Crystal	Symmetry	System	Method	Remark	Result
KNbO3	P4mm, tetragonal	substitutional Co on the Nb site, 16.7% Co	revM06	doubtful	calculated widest gap in the density of states around EF 3.067 eV; calculated energy gap between occupied and unoccupied states 3.067 eV
IrSbTe	P2_13, cubic	-	hybrid DFT (HSE06)	-	volume 22 Å³/atom
Pt2Co2SiGe	P4mm	Ga substituting for Si, 1 in 4	r2SCAN+rVV10	-	density of electronic states g(E) within roughly 0.4 eV on either side of the Fermi level 0.516 states/eV per atom; spin polarisation of the electronic states near the Fermi level -57.20 %; total spin magnetic moment of the cell 7.642 μB; maximum local spin moment 1.478 μB
tetragonal SiS2	I-42d, tetragonal	substitutional Nb on the Si site, 1 in 8	hybrid DFT (HSE06)	-	length of lattice vector a 5.637 Å; lattice constant c 8.893 Å; ⟨dNN⟩ (dopant site, 4-fold coordination) 2.327 Å; atomic volume change ΔΩ/Ω0 4.185 %
La8As4PSe3	R-3m	neutral As vacancy (site 1 of 2), 32-atom cell	hybrid DFT (HSE06)	-	density of electronic states g(E) within roughly 0.4 eV on either side of the Fermi level 0.360 states/eV per atom
In5Al	Fmmm, orthorhombic	neutral In-site vacancy (10-fold site), 24-atom cell	DFT (r2SCAN)	-	density of electronic states g(E) within roughly 0.4 eV on either side of the Fermi level 0.451 states/eV per atom
Ca2PtNi3	R-3m, rhombohedral	substitutional Sr on the Ca site, 1 in 8	DFT (r2SCAN)	-	density of electronic states g(E) within roughly 0.4 eV on either side of the Fermi level 0.730 states/eV per atom
Pt2Au3Ag2	C2/m, monoclinic	-	DFT (PBEsol)	-	incompressibility 182 GPa
MoFe2Co2	P-1, triclinic	-	SOGGA	doubtful: it includes the strain energy of another functional's geometry	energy of mixing ΔE_mix (reference states: MoFe4 and MoCo4, both in space group I4/m) 73.31 meV atom⁻¹
MgGaAlO4	C2/m, monoclinic	neutral Al-on-Ga antisite defect, 42-atom cell	r2SCANh	-	calculated widest gap in the density of states around EF 5.637 eV; calculated energy gap between occupied and unoccupied states 5.637 eV
Pd5Te	C2/m, monoclinic	(010) surface, 7.9 Å film	MS-B86bl	doubtful: it includes the strain energy of another functional's geometry	specific surface energy 1.4 J m⁻²
CoAl6Ge2	P-62m, hexagonal	(10-10) surface, 11.5 Å film	DFT (r2SCAN)	-	workfunction 4.0 eV
ScAl2Si2	P-3m1, trigonal	-	DFT (PBEsol)	-	density of electronic states g(E) within roughly 0.4 eV on either side of the Fermi level 0.338 states/eV per atom
Mg2Zn3SSe4	Cm, monoclinic	(010) surface, 6.0 Å film	hybrid DFT (HSE06)	-	mean nearest-neighbor separation 2.401 Å; film thickness t from the outermost nuclear positions 4.438 Å; shortest interatomic distance d_min 2.267 Å
Ba4Sn2Bi5	P-1, triclinic	neutral O interstitial defect, 33-atom cell	SOGGA11	-	density of electronic states g(E) within roughly 0.4 eV on either side of the Fermi level 0.460 states/eV per atom
Fe2Te3Se	Pm, monoclinic	neutral Se-on-Te antisite defect (site 2 of 3), 24-atom cell	DFT (PBEsol)	-	density of electronic states g(E) within roughly 0.4 eV on either side of the Fermi level 0.326 states/eV per atom
TaRuRh2	P4/mmm, tetragonal	-	DFT (r2SCAN)	-	density of electronic states g(E) within roughly 0.4 eV on either side of the Fermi level 0.724 states/eV per atom
MgCu2SiS4	Pmn2_1, orthorhombic	substitutional B on the Si site, 1 in 4	optPBE-vdW	-	substitution energy E_sub 1.2 eV
A15 V3Ge	Pm-3n, cubic	substitutional Lu on the vanadium site, 1 in 24	DFT (r2SCAN)	-	density of electronic states g(E) within roughly 0.4 eV on either side of the Fermi level 1.096 states/eV per atom
Ba4Ir3RhSb4F4	I-42m, tetragonal	-	DFT (PBEsol)	-	density of electronic states g(E) within roughly 0.4 eV on either side of the Fermi level 0.450 states/eV per atom; energy of mixing ΔE_mix (reference states: BaRhSbF and BaIrSbF, both in space group P4/nmm) -0.577 meV atom⁻¹
TlFeBr3	Pnma, orthorhombic	(001) surface, 22.6 Å film	hybrid DFT (HSE06)	-	E_vac − E_CBM 3.2 eV
Ti4FeNi	P4/mmm, tetragonal	(110) surface, 8.4 Å film	DFT (PBEsol)	-	density of electronic states g(E) within roughly 0.2 eV on either side of the Fermi level 1.149 states/eV per atom
TiIr3	P6_3/mmc, hexagonal	(10-11) surface, 9.6 Å film	HISS	doubtful: it includes the strain energy of another functional's geometry	specific surface energy 3.3 J m⁻²
Sn2GeS2Se4	C2/m	sheet, 1 layer	HSE06+D3	-	ionization potential 6.5 eV